Simulation summary

Within r2SCAN+rVV10, O2 on a hydroxylated MgO(111) slab, bridging OH density 13.1 nm⁻² (adsorbed as the whole molecule, 1.09 per square nanometre) (remark: the gap nearly closes, so it's sensitive to the cell and method) is found to have a deformation energy of the surface of 0.00 eV, a deformation energy of the adsorbate of 0.00 eV, an interaction energy of the deformed adsorbate and surface of -0.12 eV, a nonlocal dispersion term of the adsorption energy of -0.07 eV, a zero-point energy change on adsorption of 0.00 eV and a highest harmonic wavenumber of the adsorbate of 1503 cm-1.
acetic acid adsorbed on Si(111), with one F on each top Si atom (coverage 0.87 per nm², intact) was studied in r2SCAN+rVV10 (remark: an idealized termination), where its deformation energy of the surface equals 0.29 eV, its deformation energy of the adsorbate equals 0.05 eV, its interaction energy of the deformed adsorbate and surface equals -0.96 eV and its nonlocal dispersion term of the adsorption energy equals -0.26 eV.
Within r2SCAN+rVV10, BCl3 adsorbed on β-Si3N4(0001) carrying 6.0 Cl atoms and 6.0 NH groups per square nanometre (adsorbed as the whole molecule, 0.67 per square nanometre) is found to have a deformation energy of the surface of 0.00 eV, a deformation energy of the adsorbate of 0.00 eV, an interaction energy of the deformed adsorbate and surface of -0.28 eV, a nonlocal dispersion term of the adsorption energy of -0.21 eV, a zero-point energy change on adsorption of 0.01 eV and a highest harmonic wavenumber of the adsorbate of 947 cm-1.
Within r2SCAN+rVV10, MeOH adsorbed on bare Ni(100) (coverage 1.04 per nm², intact) is found to have a deformation energy of the surface of 0.09 eV, a deformation energy of the adsorbate of 0.05 eV, an interaction energy of the deformed adsorbate and surface of -1.17 eV, a nonlocal dispersion term of the adsorption energy of -0.24 eV, a zero-point energy change on adsorption of 0.05 eV and a highest harmonic wavenumber of the adsorbate of 3584 cm-1.